Simulation summary

| crystal | case | functional | remark | result |
|---|---|---|---|---|
| amorphous SiO2 film surface with an areal OH density of 4.1/nm² | bis(ethylcyclopentadienyl)ruthenium adsorbed on a full inhibitor layer of (tert-butyl)(dimethylamino)dimethylsilane (bound by SiMe2(tBu)(NMe2) + H* → SiC6H15* + C2H7N; 2.1 per nm²), surface cell area 1.45 nm² | HSE06-D3(BJ)//r2SCAN+rVV10 | not checked against measurements; one patch of a glass that a learned potential made; the slab has a lower form | molecular adsorption energy (negative if bound) -0.89 eV |
| Cl-terminated monoclinic HfO2(-111) (2.3 terminal and 6.9 bridging Cl nm⁻²) | reaction Cl* + MoO2Cl2 → MoO2Cl3* (bound by one of its O in the place of that Cl), 1.31 nm² surface unit cell, gas-phase pressure of 10 Pa | transition-state theory on r2SCAN+rVV10 | this method missed its lab check on sticking probabilities; includes the strain of a crowded layer; the product can fall back, so it assumes a further step that takes 1 s | log10 of the net rate per site in s⁻¹, ignoring competing reactions (150 °C) -9.0; log10 of the net rate per site in s⁻¹, ignoring competing reactions (250 °C) -9.9; log10 of the net rate per site in s⁻¹, ignoring competing reactions (350 °C) -10.4; log10 of the net rate per site in s⁻¹, ignoring competing reactions (450 °C) -10.8 |
| TiN(100) (clean surface) | HfCl4 adsorbed on a full inhibitor layer of aniline (bound by aniline → C6H6N* + ½ H2; 4.5 per nm²), less one molecule per cell,, surface cell area 1.78 nm² | transition-state theory on optB88-vdW//r2SCAN+rVV10 | not checked against measurements; with estimated vibrations | log10 of the rate constant of molecular desorption in s⁻¹ (150 °C) 9.9; log10 of the rate constant of molecular desorption in s⁻¹ (250 °C) 11.5; log10 of the rate constant of molecular desorption in s⁻¹ (350 °C) 12.5 |
| bare Cu(111) slab | reaction Ru(tmm)(CO)3 → Ru(CO)3* + tmm* (Ru(tmm)(CO)3 = tricarbonyl(trimethylenemethane)ruthenium), 0.88 nm² surface unit cell, gas-phase pressure of 10 Pa | transition-state theory on r2SCAN+rVV10 | this method missed its lab check on sticking probabilities; a lower, reacted state exists; crowded by its periodic images; the saddle covers only part of the step; the saddle may be that of another motion; with estimated vibrations | log10 of the prefactor of the reaction from the adsorbed state in s⁻¹ (250 °C) 14.1; log10 of the rate constant of the reaction from the adsorbed state in s⁻¹ (250 °C) 12.6 |
| bare Ru(0001) slab | reaction Hf(MeCp)2Me2 → Hf(MeCp)2Me* + Me* (Hf(MeCp)2Me2 = dimethylbis(methylcyclopentadienyl)hafnium), surface cell area 1.57 nm² | r2SCAN+rVV10 | this method missed its lab check on barriers; a higher saddle may lie on the way; a lower path may exist; the adsorbed molecule has a nearly broken bond | activation barrier (from the adsorbed state) 0.40 eV |
| bare W(110) slab | tricarbonyl(trimethylenemethane)ruthenium adsorbed on a full inhibitor layer of butanal (bound by butanal → C4H7O* + ½ H2; 4.0 per nm²), less one molecule per cell,, surface cell area 1.48 nm² | transition-state theory on r2SCAN+rVV10 | not checked against measurements; it binds more strongly between the inhibitors; with estimated vibrations | log10 of the prefactor of molecular desorption in s⁻¹ (250 °C) 20.3; log10 of the rate constant of molecular desorption in s⁻¹ (150 °C) 6.7; log10 of the rate constant of molecular desorption in s⁻¹ (250 °C) 9.3; log10 of the rate constant of molecular desorption in s⁻¹ (350 °C) 11.1 |